Computed values

1. Al2 Ga1 In4 P7 [R3m], +3% [11-20] uniaxial strain, lateral dimensions fixed: GGA-PBE mean distance to the closest neighbouring atom 2.469 angstrom, smallest first-neighbour distance of phosphorus 2.380 angstrom, maximum first-shell bond length around phosphorus 2.600 angstrom
2. S3 Se1 Zn4 [P3m1], under +2.4% shear between [0001] and [1-100]: GGA-PBE mean distance to the closest neighbouring atom 2.368 angstrom, smallest first-neighbour distance of zinc 2.350 angstrom, maximum first-shell bond length around zinc 2.477 angstrom